Relaxed structures from a DFT study of As substituting for Si at the Σ3 (111)[1-10] symmetric tilt grain boundary in diamond-cubic Si

They can include metastable forms and reference structures, such as a clean host or a free molecule. Learned potentials proposed many of the starting structures, and made any amorphous part.

A periodic cell (AsSi179), relaxed in r2SCAN:
180
Lattice="11.549 0 0 5.7745 10.0017 0 0 0 31.4711" pbc="T T T"
Si 3.849 1.115 1.189
Si 7.699 1.116 1.188
Si 11.548 1.115 1.189
Si 13.473 4.45 1.189
Si 5.775 4.45 1.19
Si 9.623 4.45 1.19
Si 7.698 7.782 1.19
Si 11.548 7.783 1.188
Si 15.398 7.783 1.188
Si 1.924 0.007 1.976
Si 5.774 0.003 1.974
Si 9.623 0.003 1.974
Si 3.846 3.336 1.975
Si 7.698 3.337 1.974
Si 11.551 3.336 1.975
Si 5.773 6.671 1.974
Si 9.623 6.672 1.975
Si 13.473 6.672 1.974
Si 5.777 0.001 4.328
Si 9.621 0.001 4.328
Si 3.865 3.346 4.335
Si 7.698 3.339 4.329
Si 11.533 3.345 4.335
Si 5.775 6.669 4.329
Si 9.621 6.669 4.329
Si 13.474 6.673 4.329
Si 7.698 9.987 4.336
Si 1.924 2.225 5.053
Si 5.779 2.221 5.111
Si 9.618 2.221 5.112
Si 3.849 5.565 5.112
Si 7.698 5.559 5.117
Si 11.548 5.565 5.112
Si 5.768 8.889 5.112
Si 9.629 8.889 5.112
Si 13.473 8.892 5.115
As 1.927 2.225 7.478
Si 5.783 2.236 7.464
Si 9.615 2.235 7.465
Si 3.866 5.562 7.465
Si 7.7 5.557 7.472
Si 11.533 5.562 7.465
Si 5.78 8.875 7.465
Si 9.618 8.875 7.464
Si 13.473 8.892 7.471
Si 3.909 1.073 8.28
Si 7.698 1.106 8.264
Si 11.49 1.072 8.279
Si 5.777 4.447 8.264
Si 9.619 4.447 8.264
Si 13.475 4.519 8.279
Si 7.698 7.773 8.263
Si 11.552 7.782 8.264
Si 15.393 7.782 8.264
Si 3.844 1.113 10.633
Si 7.699 1.114 10.618
Si 11.553 1.112 10.631
Si 5.777 4.446 10.619
Si 9.621 4.446 10.619
Si 13.473 4.44 10.631
Si 7.698 7.774 10.618
Si 11.546 7.777 10.618
Si 15.401 7.777 10.618
Si 3.853 3.335 11.406
Si 7.699 3.333 11.404
Si 11.543 3.335 11.406
Si 5.774 6.666 11.404
Si 9.623 6.666 11.404
Si 13.473 6.669 11.399
Si 7.698 9.994 11.406
Si 11.551 9.999 11.399
Si 15.395 9.999 11.399
Si 3.849 3.331 13.761
Si 7.699 3.332 13.759
Si 11.548 3.331 13.761
Si 5.774 6.665 13.759
Si 9.623 6.665 13.759
Si 13.474 6.663 13.757
Si 7.699 9.999 13.762
Si 11.547 10 13.757
Si 15.4 10 13.757
Si 1.924 2.219 14.547
Si 5.775 2.22 14.546
Si 9.623 2.22 14.546
Si 3.85 5.554 14.547
Si 7.698 5.553 14.547
Si 11.548 5.554 14.546
Si 5.773 8.886 14.547
Si 9.624 8.886 14.547
Si 13.473 8.887 14.542
Si 1.924 2.22 16.923
Si 5.774 2.22 16.922
Si 9.623 2.22 16.922
Si 3.849 5.554 16.922
Si 7.698 5.554 16.923
Si 11.548 5.554 16.922
Si 5.773 8.888 16.922
Si 9.623 8.888 16.922
Si 13.473 8.889 16.92
Si 3.849 3.332 17.711
Si 7.698 3.332 17.711
Si 11.548 3.332 17.711
Si 5.773 6.666 17.711
Si 9.623 6.666 17.71
Si 13.473 6.667 17.71
Si 7.698 10 17.711
Si 11.548 10 17.71
Si 15.397 10 17.71
Si 1.924 -0.001 20.067
Si 3.849 3.333 20.067
Si 7.699 3.333 20.067
Si 11.548 3.333 20.067
Si 5.774 6.667 20.067
Si 9.623 6.667 20.067
Si 13.473 6.667 20.067
Si 11.549 10.001 20.067
Si 15.398 10.001 20.067
Si 3.849 1.11 20.852
Si 7.699 1.111 20.853
Si 11.548 1.111 20.852
Si 5.774 4.444 20.852
Si 9.623 4.444 20.852
Si 13.473 4.445 20.852
Si 7.699 7.779 20.852
Si 11.548 7.778 20.852
Si 15.398 7.779 20.853
Si 3.849 1.112 23.21
Si 7.699 1.112 23.211
Si 11.548 1.111 23.21
Si 5.774 4.446 23.211
Si 9.623 4.446 23.21
Si 13.473 4.446 23.21
Si 7.699 7.779 23.211
Si 11.548 7.78 23.211
Si 15.398 7.78 23.211
Si 1.924 2.223 23.995
Si 5.774 2.223 23.997
Si 9.623 2.223 23.996
Si 3.849 5.557 23.997
Si 7.699 5.557 23.996
Si 11.548 5.557 23.996
Si 5.774 8.891 23.996
Si 9.623 8.891 23.996
Si 13.473 8.891 23.997
Si 1.924 2.224 26.353
Si 5.774 2.225 26.355
Si 9.623 2.225 26.354
Si 3.849 5.558 26.355
Si 7.699 5.558 26.354
Si 11.548 5.558 26.354
Si 5.774 8.892 26.355
Si 9.624 8.892 26.354
Si 13.473 8.892 26.355
Si 1.924 0.002 27.139
Si 5.774 0.002 27.14
Si 9.624 0.002 27.14
Si 3.849 3.336 27.139
Si 7.699 3.336 27.14
Si 11.549 3.336 27.139
Si 5.774 6.67 27.14
Si 9.623 6.67 27.14
Si 13.473 6.67 27.14
Si 1.924 0.003 29.495
Si 5.773 0.003 29.496
Si 9.624 0.003 29.496
Si 3.849 3.337 29.496
Si 7.699 3.337 29.497
Si 11.549 3.337 29.495
Si 5.774 6.671 29.497
Si 9.623 6.671 29.497
Si 13.473 6.67 29.496
Si 3.848 1.115 30.284
Si 7.699 1.115 30.284
Si 11.549 1.115 30.284
Si 5.773 4.448 30.285
Si 9.624 4.448 30.285
Si 13.473 4.448 30.284
Si 7.699 7.784 30.285
Si 11.548 7.782 30.284
Si 15.398 7.782 30.284

A periodic cell (AsSi179), relaxed in r2SCAN:
180
Lattice="11.549 0 0 5.7745 10.0017 0 0 0 31.4711" pbc="T T T"
Si 3.849 1.115 1.188
Si 7.7 1.115 1.188
Si 11.547 1.115 1.188
Si 9.623 4.449 1.192
Si 5.774 4.45 1.188
Si 13.473 4.45 1.188
Si 7.698 7.782 1.188
Si 11.549 7.782 1.188
Si 15.398 7.783 1.187
Si 1.924 0.003 1.973
Si 5.774 0.004 1.973
Si 9.623 0.003 1.975
Si 3.849 3.338 1.973
Si 7.697 3.337 1.977
Si 11.549 3.337 1.978
Si 5.773 6.672 1.975
Si 9.623 6.673 1.978
Si 13.474 6.672 1.975
Si 1.92 0 4.329
Si 5.779 0 4.329
Si 9.623 0.002 4.33
Si 3.849 3.342 4.329
Si 7.702 3.338 4.335
Si 11.545 3.338 4.336
Si 5.773 6.671 4.33
Si 9.623 6.668 4.336
Si 13.473 6.67 4.33
Si 1.928 2.222 5.102
Si 5.769 2.223 5.103
Si 9.623 2.221 5.117
Si 3.849 5.562 5.116
Si 7.695 5.56 5.117
Si 11.55 5.56 5.117
Si 5.771 8.891 5.116
Si 9.623 8.897 5.103
Si 13.476 8.891 5.116
Si 9.623 2.229 7.471
Si 1.864 2.262 7.454
Si 5.832 2.263 7.455
Si 3.85 5.563 7.471
Si 7.704 5.554 7.471
Si 11.544 5.555 7.47
Si 9.622 8.817 7.456
Si 5.771 8.889 7.471
Si 13.477 8.889 7.471
As 3.845 1.109 8.256
Si 7.707 1.1 8.27
Si 11.539 1.099 8.271
Si 9.623 4.445 8.264
Si 5.768 4.461 8.27
Si 13.478 4.462 8.271
Si 7.682 7.775 8.27
Si 11.564 7.775 8.27
Si 15.397 7.78 8.262
Si 7.704 1.114 10.622
Si 11.543 1.114 10.623
Si 5.779 4.448 10.622
Si 9.623 4.444 10.62
Si 13.467 4.447 10.623
Si 7.699 7.772 10.622
Si 11.548 7.772 10.622
Si 15.398 7.778 10.618
Si 3.849 1.11 10.682
Si 3.849 3.349 11.399
Si 7.7 3.334 11.406
Si 11.545 3.334 11.406
Si 5.772 6.668 11.406
Si 9.623 6.663 11.406
Si 13.475 6.667 11.406
Si 7.683 9.991 11.4
Si 11.563 9.991 11.4
Si 15.398 9.998 11.406
Si 1.927 -0.001 13.759
Si 5.771 -0.001 13.759
Si 3.849 3.328 13.758
Si 7.699 3.332 13.76
Si 11.548 3.332 13.761
Si 5.774 6.665 13.76
Si 9.623 6.665 13.76
Si 13.473 6.665 13.76
Si 15.398 10 13.76
Si 1.924 2.22 14.546
Si 5.774 2.22 14.545
Si 9.623 2.219 14.547
Si 3.849 5.555 14.544
Si 7.698 5.553 14.546
Si 11.548 5.554 14.547
Si 5.773 8.886 14.545
Si 9.623 8.887 14.546
Si 13.474 8.887 14.544
Si 1.925 2.22 16.921
Si 5.773 2.22 16.921
Si 9.623 2.22 16.922
Si 3.849 5.553 16.92
Si 7.698 5.554 16.922
Si 11.548 5.554 16.922
Si 5.774 8.888 16.92
Si 9.623 8.889 16.921
Si 13.472 8.889 16.92
Si 3.849 3.332 17.71
Si 7.698 3.332 17.709
Si 11.548 3.332 17.71
Si 5.773 6.666 17.708
Si 9.623 6.666 17.71
Si 13.473 6.666 17.709
Si 7.699 10 17.71
Si 11.548 10 17.71
Si 15.398 9.999 17.709
Si 1.924 -0.001 20.067
Si 5.774 -0.001 20.067
Si 3.849 3.333 20.067
Si 7.698 3.333 20.066
Si 11.548 3.333 20.066
Si 5.773 6.667 20.065
Si 9.623 6.667 20.066
Si 13.473 6.667 20.066
Si 15.398 10.001 20.065
Si 3.849 1.11 20.852
Si 7.698 1.11 20.851
Si 11.548 1.111 20.851
Si 5.773 4.445 20.851
Si 9.623 4.444 20.851
Si 13.473 4.444 20.851
Si 7.698 7.779 20.851
Si 11.548 7.778 20.851
Si 15.398 7.778 20.851
Si 3.849 1.112 23.21
Si 7.699 1.111 23.209
Si 11.548 1.111 23.209
Si 5.774 4.446 23.209
Si 9.623 4.445 23.209
Si 13.473 4.446 23.209
Si 7.698 7.779 23.209
Si 11.548 7.779 23.209
Si 15.398 7.779 23.209
Si 1.924 2.223 23.995
Si 5.774 2.223 23.995
Si 9.623 2.223 23.995
Si 3.849 5.557 23.995
Si 7.699 5.557 23.995
Si 11.548 5.557 23.995
Si 5.774 8.891 23.995
Si 9.623 8.891 23.995
Si 13.473 8.891 23.995
Si 1.924 2.224 26.353
Si 5.774 2.224 26.354
Si 9.624 2.224 26.353
Si 3.849 5.558 26.353
Si 7.699 5.558 26.353
Si 11.548 5.558 26.353
Si 5.774 8.892 26.353
Si 9.623 8.892 26.354
Si 13.473 8.892 26.353
Si 1.924 0.002 27.138
Si 5.774 0.002 27.139
Si 9.623 0.002 27.139
Si 3.849 3.336 27.138
Si 7.699 3.336 27.139
Si 11.548 3.336 27.139
Si 5.774 6.669 27.138
Si 9.623 6.669 27.139
Si 13.473 6.669 27.139
Si 1.924 0.003 29.495
Si 5.774 0.003 29.495
Si 9.624 0.003 29.495
Si 3.849 3.337 29.495
Si 7.699 3.337 29.495
Si 11.548 3.337 29.495
Si 5.774 6.67 29.495
Si 9.624 6.67 29.496
Si 13.473 6.67 29.495
Si 3.849 1.115 30.283
Si 7.699 1.115 30.284
Si 11.548 1.115 30.284
Si 5.774 4.448 30.283
Si 9.624 4.448 30.286
Si 13.473 4.448 30.283
Si 7.699 7.782 30.283
Si 11.548 7.782 30.284
Si 15.398 7.782 30.283

A periodic cell (AsSi179), relaxed in r2SCAN:
180
Lattice="11.549 0 0 5.7745 10.0017 0 0 0 31.4711" pbc="T T T"
Si 3.849 1.114 1.19
Si 7.699 1.114 1.191
Si 11.548 1.114 1.19
Si 5.774 4.448 1.191
Si 9.623 4.447 1.191
Si 13.473 4.448 1.19
Si 7.699 7.781 1.19
Si 11.549 7.782 1.19
Si 15.398 7.782 1.19
Si 1.924 0.002 1.979
Si 5.774 0.003 1.979
Si 9.624 0.003 1.979
Si 3.849 3.336 1.979
Si 7.699 3.336 1.982
Si 11.549 3.336 1.979
Si 5.774 6.67 1.979
Si 9.624 6.67 1.979
Si 13.473 6.67 1.979
Si 1.924 0.002 4.335
Si 5.774 0.002 4.335
Si 9.624 0.002 4.335
Si 3.849 3.336 4.335
Si 7.699 3.336 4.338
Si 11.549 3.336 4.335
Si 5.774 6.67 4.335
Si 9.624 6.67 4.335
Si 13.473 6.67 4.335
Si 1.924 2.224 5.12
Si 5.773 2.224 5.121
Si 9.625 2.224 5.122
Si 3.849 5.558 5.12
Si 7.699 5.56 5.122
Si 11.548 5.558 5.12
Si 5.774 8.893 5.12
Si 9.623 8.893 5.12
Si 13.473 8.892 5.12
Si 1.924 2.225 7.478
Si 5.774 2.225 7.479
Si 9.623 2.225 7.479
Si 3.849 5.558 7.477
Si 7.699 5.557 7.479
Si 11.548 5.558 7.477
Si 5.774 8.892 7.478
Si 9.624 8.892 7.478
Si 13.473 8.892 7.477
Si 3.846 1.111 8.262
Si 7.698 1.112 8.261
Si 11.551 1.111 8.263
Si 5.773 4.447 8.261
Si 9.624 4.447 8.261
Si 13.473 4.447 8.261
Si 7.698 7.783 8.263
Si 11.548 7.78 8.261
Si 15.397 7.78 8.261
Si 3.863 1.121 10.622
Si 7.697 1.115 10.617
Si 11.533 1.12 10.624
Si 5.775 4.445 10.617
Si 9.62 4.445 10.617
Si 13.473 4.448 10.617
Si 7.698 7.764 10.624
Si 11.55 7.779 10.616
Si 15.395 7.778 10.616
Si 1.923 0.001 11.341
Si 3.848 3.34 11.402
Si 7.698 3.334 11.407
Si 11.547 3.34 11.402
Si 5.767 6.665 11.402
Si 9.628 6.665 11.401
Si 13.472 6.668 11.403
Si 11.552 9.999 11.401
Si 15.391 9.999 11.402
As 1.927 0.002 13.766
Si 5.783 0.01 13.753
Si 9.614 0.009 13.754
Si 3.863 3.339 13.754
Si 7.698 3.333 13.762
Si 11.533 3.339 13.754
Si 5.776 6.652 13.753
Si 9.62 6.651 13.753
Si 13.472 6.667 13.757
Si 5.774 2.223 14.555
Si 9.619 2.223 14.555
Si 1.924 2.298 14.569
Si 3.843 5.558 14.555
Si 7.697 5.55 14.554
Si 11.552 5.558 14.556
Si 5.713 8.848 14.57
Si 9.684 8.849 14.571
Si 13.472 8.884 14.555
Si 1.924 2.226 16.934
Si 5.772 2.221 16.927
Si 9.621 2.221 16.927
Si 3.846 5.556 16.926
Si 7.697 5.554 16.926
Si 11.548 5.556 16.927
Si 5.77 8.886 16.935
Si 9.625 8.887 16.935
Si 13.472 8.887 16.927
Si 1.924 0.001 17.708
Si 5.775 0.002 17.714
Si 9.62 0.001 17.713
Si 3.851 3.335 17.714
Si 7.697 3.333 17.711
Si 11.545 3.335 17.713
Si 5.773 6.663 17.713
Si 9.622 6.663 17.713
Si 13.472 6.667 17.716
Si 1.923 0 20.069
Si 5.773 0 20.07
Si 9.623 0 20.069
Si 3.848 3.334 20.07
Si 7.698 3.334 20.067
Si 11.547 3.334 20.069
Si 5.773 6.668 20.069
Si 9.623 6.668 20.069
Si 13.472 6.668 20.072
Si 3.848 1.112 20.853
Si 7.698 1.112 20.853
Si 11.548 1.112 20.852
Si 5.773 4.446 20.853
Si 9.623 4.446 20.853
Si 13.472 4.446 20.854
Si 7.698 7.78 20.852
Si 11.547 7.78 20.854
Si 15.397 7.78 20.854
Si 3.848 1.112 23.211
Si 7.698 1.113 23.211
Si 11.548 1.112 23.21
Si 5.773 4.446 23.211
Si 9.623 4.446 23.211
Si 13.473 4.446 23.211
Si 7.698 7.781 23.21
Si 11.547 7.78 23.211
Si 15.398 7.78 23.211
Si 1.924 2.224 23.997
Si 5.773 2.224 23.996
Si 9.623 2.224 23.996
Si 3.848 5.558 23.996
Si 7.698 5.558 23.995
Si 11.548 5.558 23.996
Si 5.774 8.892 23.997
Si 9.623 8.892 23.997
Si 13.473 8.892 23.996
Si 1.924 2.224 26.355
Si 5.774 2.224 26.354
Si 9.624 2.224 26.354
Si 3.849 5.558 26.354
Si 7.699 5.558 26.354
Si 11.548 5.558 26.354
Si 5.774 8.892 26.355
Si 9.623 8.892 26.355
Si 13.473 8.892 26.354
Si 1.924 0.002 27.14
Si 5.774 0.002 27.14
Si 9.623 0.002 27.14
Si 3.849 3.336 27.14
Si 7.699 3.336 27.139
Si 11.548 3.336 27.14
Si 5.774 6.67 27.14
Si 9.623 6.67 27.14
Si 13.473 6.67 27.14
Si 1.924 0.002 29.496
Si 5.774 0.002 29.496
Si 9.623 0.002 29.496
Si 3.849 3.336 29.496
Si 7.699 3.336 29.495
Si 11.548 3.336 29.496
Si 5.774 6.67 29.496
Si 9.623 6.67 29.496
Si 13.473 6.67 29.496
Si 3.849 1.114 30.285
Si 7.699 1.114 30.285
Si 11.548 1.114 30.285
Si 5.774 4.447 30.285
Si 9.623 4.447 30.285
Si 13.473 4.447 30.285
Si 7.699 7.781 30.285
Si 11.548 7.781 30.285
Si 15.398 7.781 30.285

A periodic cell (AsSi179), relaxed in r2SCAN:
180
Lattice="11.549 0 0 5.7745 10.0017 0 0 0 31.4711" pbc="T T T"
Si 3.849 1.117 1.188
Si 7.699 1.117 1.189
Si 11.548 1.117 1.188
Si 5.774 4.45 1.189
Si 9.623 4.45 1.189
Si 13.473 4.45 1.188
Si 7.699 7.784 1.188
Si 11.548 7.784 1.189
Si 15.399 7.784 1.189
Si 1.924 0.005 1.977
Si 5.774 0.005 1.978
Si 9.624 0.005 1.978
Si 3.849 3.339 1.977
Si 7.699 3.339 1.979
Si 11.548 3.339 1.977
Si 5.775 6.673 1.979
Si 9.623 6.673 1.978
Si 13.473 6.673 1.978
Si 1.924 0.005 4.333
Si 5.774 0.005 4.334
Si 9.624 0.005 4.334
Si 3.849 3.339 4.333
Si 7.699 3.339 4.335
Si 11.548 3.339 4.333
Si 5.775 6.672 4.336
Si 9.623 6.672 4.335
Si 13.473 6.672 4.334
Si 1.925 2.227 5.118
Si 5.774 2.228 5.119
Si 9.624 2.227 5.119
Si 3.849 5.561 5.119
Si 7.7 5.561 5.123
Si 11.549 5.561 5.119
Si 5.774 8.895 5.119
Si 9.623 8.896 5.119
Si 13.473 8.895 5.118
Si 1.925 2.227 7.476
Si 5.774 2.227 7.477
Si 9.623 2.227 7.477
Si 3.85 5.562 7.476
Si 7.699 5.561 7.483
Si 11.549 5.562 7.477
Si 5.774 8.895 7.476
Si 9.624 8.895 7.477
Si 13.473 8.895 7.476
Si 3.849 1.116 8.26
Si 7.699 1.115 8.26
Si 11.549 1.115 8.259
Si 5.772 4.449 8.264
Si 9.626 4.448 8.264
Si 13.474 4.449 8.259
Si 7.699 7.786 8.264
Si 11.549 7.784 8.26
Si 15.398 7.784 8.26
Si 3.853 1.111 10.618
Si 7.699 1.113 10.616
Si 11.544 1.111 10.617
Si 5.777 4.449 10.623
Si 9.621 4.449 10.623
Si 13.474 4.455 10.617
Si 7.698 7.779 10.623
Si 11.548 7.782 10.617
Si 15.399 7.782 10.616
Si 1.924 0.006 11.393
Si 5.777 0 11.402
Si 9.62 0 11.4
Si 3.845 3.334 11.392
Si 7.698 3.332 11.403
Si 11.554 3.333 11.391
Si 5.771 6.671 11.404
Si 9.626 6.671 11.404
Si 13.473 6.675 11.402
Si 3.909 3.377 13.746
Si 11.492 3.372 13.745
Si 7.697 9.932 13.747
Si 5.779 0 13.756
Si 7.701 3.34 13.756
Si 5.779 6.668 13.757
Si 9.622 6.667 13.757
Si 13.475 6.677 13.755
Si 15.395 10.001 13.754
As 1.922 2.221 14.544
Si 5.786 2.212 14.558
Si 9.616 2.21 14.559
Si 3.845 5.576 14.559
Si 7.7 5.558 14.552
Si 11.555 5.573 14.559
Si 5.758 8.887 14.559
Si 9.639 8.886 14.558
Si 13.474 8.892 14.552
Si 5.78 2.219 16.927
Si 9.618 2.219 16.928
Si 3.85 5.563 16.927
Si 7.699 5.557 16.925
Si 11.548 5.563 16.928
Si 5.768 8.886 16.927
Si 9.63 8.886 16.927
Si 13.474 8.889 16.924
Si 1.92 2.222 16.985
Si 5.777 0 17.714
Si 9.622 -0.001 17.716
Si 3.863 3.344 17.703
Si 7.699 3.338 17.715
Si 11.532 3.344 17.707
Si 5.777 6.667 17.714
Si 9.622 6.667 17.715
Si 13.474 6.671 17.715
Si 7.698 9.986 17.703
Si 1.924 0.006 20.064
Si 5.775 0.001 20.069
Si 9.622 0.001 20.07
Si 3.846 3.334 20.065
Si 7.698 3.336 20.07
Si 11.551 3.335 20.068
Si 5.773 6.67 20.069
Si 9.623 6.671 20.07
Si 13.473 6.671 20.07
Si 3.849 1.114 20.849
Si 11.547 1.113 20.85
Si 5.774 4.448 20.849
Si 13.473 4.449 20.85
Si 7.698 7.782 20.849
Si 7.699 1.114 20.853
Si 9.623 4.448 20.85
Si 11.548 7.782 20.853
Si 15.398 7.781 20.853
Si 3.848 1.115 23.208
Si 7.698 1.114 23.21
Si 11.548 1.115 23.208
Si 5.772 4.448 23.207
Si 9.624 4.448 23.208
Si 13.473 4.448 23.208
Si 7.698 7.784 23.207
Si 11.548 7.782 23.21
Si 15.398 7.782 23.21
Si 1.924 2.226 23.994
Si 5.773 2.226 23.994
Si 9.623 2.226 23.994
Si 3.848 5.56 23.994
Si 7.698 5.56 23.989
Si 11.549 5.56 23.994
Si 5.773 8.894 23.994
Si 9.623 8.894 23.994
Si 13.473 8.894 23.995
Si 7.698 5.561 26.349
Si 1.924 2.227 26.352
Si 5.773 2.227 26.352
Si 9.624 2.227 26.352
Si 3.849 5.56 26.352
Si 11.548 5.561 26.352
Si 5.774 8.895 26.352
Si 9.623 8.895 26.352
Si 13.473 8.894 26.353
Si 1.924 0.004 27.138
Si 5.774 0.004 27.138
Si 9.623 0.004 27.138
Si 3.849 3.338 27.138
Si 7.698 3.339 27.136
Si 11.548 3.338 27.137
Si 5.774 6.672 27.137
Si 9.623 6.672 27.136
Si 13.473 6.672 27.138
Si 1.924 0.005 29.494
Si 5.774 0.005 29.494
Si 9.623 0.005 29.494
Si 3.849 3.339 29.494
Si 7.699 3.339 29.493
Si 11.548 3.339 29.494
Si 5.774 6.673 29.493
Si 9.623 6.673 29.493
Si 13.473 6.673 29.494
Si 3.849 1.116 30.283
Si 7.698 1.117 30.283
Si 11.548 1.116 30.283
Si 5.774 4.45 30.283
Si 9.623 4.45 30.283
Si 13.473 4.45 30.283
Si 7.699 7.784 30.283
Si 11.548 7.784 30.283
Si 15.398 7.784 30.283

A periodic cell (Si180), relaxed in r2SCAN:
180
Lattice="11.549 0 0 5.7745 10.0017 0 0 0 31.4711" pbc="T T T"
Si 3.849 1.112 1.188
Si 7.699 1.112 1.188
Si 11.548 1.112 1.188
Si 5.774 4.447 1.187
Si 9.624 4.447 1.187
Si 13.473 4.446 1.188
Si 7.698 7.78 1.188
Si 11.548 7.78 1.188
Si 15.398 7.78 1.188
Si 1.924 0.001 1.977
Si 5.774 0.001 1.976
Si 9.624 0.001 1.977
Si 3.849 3.335 1.976
Si 7.699 3.335 1.976
Si 11.548 3.335 1.976
Si 5.774 6.669 1.977
Si 9.623 6.669 1.976
Si 13.473 6.669 1.977
Si 1.924 0.001 4.332
Si 5.774 0.001 4.332
Si 9.623 0.001 4.332
Si 3.849 3.335 4.332
Si 7.699 3.335 4.331
Si 11.548 3.335 4.332
Si 5.774 6.669 4.332
Si 9.623 6.669 4.332
Si 13.473 6.669 4.332
Si 1.924 2.224 5.117
Si 5.774 2.224 5.116
Si 9.623 2.224 5.116
Si 3.849 5.558 5.117
Si 7.699 5.557 5.116
Si 11.548 5.558 5.117
Si 5.774 8.892 5.117
Si 9.623 8.892 5.117
Si 13.473 8.892 5.117
Si 1.924 2.224 7.475
Si 5.774 2.224 7.473
Si 9.623 2.224 7.473
Si 3.849 5.558 7.475
Si 7.699 5.557 7.473
Si 11.548 5.558 7.475
Si 5.774 8.892 7.475
Si 9.623 8.892 7.475
Si 13.473 8.892 7.475
Si 3.85 1.113 8.26
Si 7.699 1.113 8.26
Si 11.548 1.113 8.26
Si 5.774 4.446 8.26
Si 9.623 4.446 8.26
Si 13.473 4.446 8.26
Si 7.699 7.779 8.26
Si 11.548 7.78 8.26
Si 15.398 7.78 8.26
Si 3.849 1.113 10.617
Si 7.698 1.113 10.618
Si 11.548 1.113 10.617
Si 5.774 4.446 10.617
Si 9.623 4.446 10.618
Si 13.473 4.446 10.618
Si 7.698 7.78 10.618
Si 11.548 7.78 10.618
Si 15.398 7.78 10.617
Si 1.924 0.001 11.402
Si 5.774 0.001 11.402
Si 9.623 0.001 11.402
Si 3.849 3.335 11.402
Si 7.698 3.335 11.403
Si 11.548 3.335 11.402
Si 5.773 6.669 11.402
Si 9.623 6.669 11.402
Si 13.473 6.669 11.403
Si 1.924 0.001 13.758
Si 5.773 0.001 13.758
Si 9.623 0.001 13.758
Si 3.849 3.335 13.758
Si 7.698 3.334 13.759
Si 11.548 3.335 13.758
Si 5.774 6.669 13.758
Si 9.623 6.669 13.758
Si 13.473 6.669 13.758
Si 1.924 2.224 14.547
Si 5.773 2.223 14.547
Si 9.624 2.223 14.547
Si 3.849 5.558 14.546
Si 7.698 5.557 14.547
Si 11.548 5.557 14.546
Si 5.774 8.891 14.547
Si 9.624 8.891 14.547
Si 13.473 8.892 14.546
Si 1.924 2.224 16.923
Si 5.773 2.223 16.924
Si 9.623 2.223 16.924
Si 3.849 5.558 16.922
Si 7.698 5.558 16.923
Si 11.548 5.557 16.922
Si 5.773 8.891 16.923
Si 9.624 8.891 16.923
Si 13.473 8.891 16.922
Si 1.924 0.001 17.711
Si 5.774 0.001 17.712
Si 9.623 0.001 17.712
Si 3.849 3.335 17.712
Si 7.698 3.335 17.712
Si 11.548 3.335 17.712
Si 5.773 6.669 17.712
Si 9.623 6.668 17.712
Si 13.473 6.669 17.712
Si 1.924 0.001 20.066
Si 5.774 0.001 20.068
Si 9.623 0.001 20.068
Si 3.849 3.335 20.068
Si 7.699 3.335 20.067
Si 11.548 3.335 20.067
Si 5.774 6.668 20.068
Si 9.623 6.668 20.067
Si 13.473 6.669 20.067
Si 3.849 1.112 20.852
Si 7.698 1.113 20.853
Si 11.548 1.112 20.852
Si 5.774 4.446 20.853
Si 9.623 4.446 20.853
Si 13.473 4.446 20.852
Si 7.698 7.78 20.852
Si 11.548 7.78 20.852
Si 15.398 7.78 20.852
Si 3.849 1.112 23.209
Si 7.699 1.112 23.21
Si 11.548 1.112 23.209
Si 5.774 4.446 23.21
Si 9.623 4.446 23.21
Si 13.473 4.446 23.21
Si 7.699 7.78 23.209
Si 11.548 7.78 23.21
Si 15.398 7.78 23.21
Si 1.924 2.224 23.995
Si 5.774 2.224 23.996
Si 9.623 2.224 23.996
Si 3.849 5.558 23.995
Si 7.698 5.558 23.996
Si 11.548 5.558 23.995
Si 5.774 8.891 23.995
Si 9.623 8.892 23.995
Si 13.473 8.891 23.995
Si 1.924 2.224 26.353
Si 5.774 2.224 26.353
Si 9.623 2.224 26.353
Si 3.849 5.558 26.353
Si 7.699 5.558 26.353
Si 11.548 5.558 26.353
Si 5.774 8.892 26.353
Si 9.623 8.892 26.353
Si 13.473 8.892 26.353
Si 1.924 0.001 27.138
Si 5.774 0.001 27.138
Si 9.623 0.001 27.138
Si 3.849 3.335 27.138
Si 7.699 3.335 27.138
Si 11.548 3.335 27.138
Si 5.774 6.669 27.138
Si 9.623 6.669 27.138
Si 13.473 6.669 27.138
Si 1.924 0.001 29.493
Si 5.774 0.001 29.493
Si 9.624 0.001 29.493
Si 3.849 3.335 29.493
Si 7.699 3.335 29.494
Si 11.549 3.335 29.493
Si 5.774 6.669 29.493
Si 9.623 6.669 29.493
Si 13.473 6.669 29.493
Si 3.849 1.112 30.282
Si 7.699 1.112 30.282
Si 11.548 1.112 30.282
Si 5.774 4.446 30.282
Si 9.623 4.446 30.282
Si 13.473 4.446 30.282
Si 7.699 7.78 30.282
Si 11.548 7.78 30.282
Si 15.398 7.78 30.282
